At the mBEEF level, tetragonal PtNi2Ga in P4/mmm, no. 123 shows a formation energy of -0.5 eV per atom.
At the LDA level, rhombohedral Ge3ScGaTe6 in R3m, no. 160 shows a volume of 26 Å³ per atom.
At the TASK level, trigonal ordered TiTa0.5Nb1.5 in P3m1, no. 156 shows a calculated band gap of 0.0 eV.
According to HSE06, monoclinic HgZnCdSe3 in Cc, no. 9 (+1% uniaxial strain along [010]) (remark: without LO-TO splitting) has a highest zone-center phonon of 202 cm⁻¹.
At the PBEsol level, tetragonal ScCuO2 in P-421m, no. 113 shows a lowest optical phonon at the zone centre (negative if imaginary) of -29.80 cm⁻¹.
According to LDA, NiAs-type ScTe (-2% biaxial strain in the (11-20) plane) has a lowest optical phonon at the zone centre (negative if imaginary) of 129.4 cm⁻¹.
At the revPBE0+SOC level, trigonal ordered Ba0.5Ca0.5AgAs in P-3m1, no. 164 shows a volume of 26 Å³ per atom.
At the PBEsol level, SnSi3 in Pmmn (-2.25% biaxial strain in the (010) plane) shows a calculated band gap of 0.0 eV.
According to HSE06, CdHgSTe in Cm has a calculated band gap of 0.6 eV.
According to HSE06+BSE, trigonal CsMgBiBr6 in P312, no. 149 has a binding energy of the lowest direct exciton of 1.116 eV, an energy of the lowest bright exciton of 3.382 eV and a refractive index at 589 nm with excitons of 2.121.
According to MACE-MPA-0 (machine-learned potential), orthorhombic K2AuBr3Cl in Amm2, no. 38 has a shear modulus (Hill average) of 5.31 GPa, a Young's modulus (Hill average) of 13.74 GPa, a highest zone-centre vibration of the computed cell of 210.1 cm⁻¹, an energy of mixing from K2AuBr4 and K2AuCl4 in the P4/mmm structure of 1.119 meV/atom, a Poisson's ratio (Hill average) of 0.294 and a longitudinal speed of sound in a polycrystal of 2.221 km/s.
At the CHGNet 0.3.0 (machine-learned potential) level, hexagonal Ba2CuAu in P63/mmc, no. 194 (-1.5% uniaxial strain along [1-100]) (remark: without LO-TO splitting) shows a highest zone-center phonon of 121 cm⁻¹.
According to LDA, monoclinic ordered Cs0.2K0.4Na0.4H in C2/m, no. 12 has a formation energy of -0.1 eV per atom.
According to r2SCAN+D3(BJ), rock-salt NbC (+2% biaxial strain in the (110) plane) (remark: doubtful) has an energy relative to the unstrained cell of 17.10 meV/atom.
At the HSE06 level, CaZrSb in P4/nmm shows a calculated band gap of 0.0 eV.
At the r2SCAN+D3(BJ) level, rhombohedral HfSn2S6 in R-3, no. 148 shows a hole mass (harmonic mean over directions) of 0.717 m_e.
According to r2SCAN+SOC, SrTiSb in I4/mmm has a calculated band gap of 0.0 eV.
According to r2SCAN, tetragonal Cu3SbSe4 in I-42m, no. 121 (remark: without LO-TO splitting) has a highest zone-center phonon of 205 cm⁻¹.
According to SevenNet-0 (machine-learned potential), monoclinic Mg2ZrTaN4 in P2/m, no. 10 has a lowest optical phonon at the zone centre (negative if imaginary) of 95.35 cm⁻¹.
According to PBEsol, MoHgInF6 in P312 (on the lattice of MoZnInF6) has a lowest optical phonon at the zone centre (negative if imaginary) of -122.8 cm⁻¹.
At the PBEsol+SOC level, Ti3FeRh2 in P4/mmm (remark: doubtful) shows a density of states within about 0.2 eV of the Fermi level of 0.910 states/eV per atom.
At the r2SCAN+D4 level, InGa3Te2Se2 in R3m shows a volume of 29 Å³ per atom.
At the WC level, tetragonal ordered Mg0.75Zn0.25O in P4/mmm, no. 123 (remark: doubtful: it includes the strain energy of another functional's geometry) shows a formation energy of -2.4 eV per atom.
According to r2SCAN, trigonal AlB7N8 in P3m1, no. 156 (-1% biaxial strain in the (0001) plane) has a calculated smallest direct gap of 4.942 eV.
According to PET-OMat-S (machine-learned potential), hexagonal Y3IrPd2Al3 in P-62m, no. 189 (remark: without LO-TO splitting) has a highest zone-center phonon of 295 cm⁻¹.
According to r2SCAN+SOC, Sn5SSe3Te in I4mm (on the lattice of Pb5SSe3Te) has a calculated smallest direct gap of 0.372 eV.
According to vdW-DF-cx, tetragonal SrPb2SnO in P4/mmm, no. 123 has a volume of 25 Å³ per atom.
According to PBEsol, Cd4SSe3 in Pm (-1.6% biaxial strain in the (001) plane) (remark: without LO-TO splitting) has a highest zone-center phonon of 270 cm⁻¹.
According to MACE-MPA-0+D3(BJ) (machine-learned potential), tetragonal AcAgOS in P4/nmm, no. 129 (remark: without LO-TO splitting) has a highest zone-center phonon of 456 cm⁻¹.
At the rSCAN level, Ag3VTe4 in P-43m (remark: doubtful: it includes the strain energy of another functional's geometry) shows a formation energy of -0.2 eV per atom.
According to LDA, tetragonal XeF2 in I4/mmm, no. 139 (at 4 GPa) (remark: without LO-TO splitting) has a highest zone-center phonon of 506 cm⁻¹.
According to PBEsol, Mg2Cd2HgSeTe4 in Cm (-1% biaxial strain in the (010) plane) (remark: without LO-TO splitting) has a highest zone-center phonon of 283 cm⁻¹.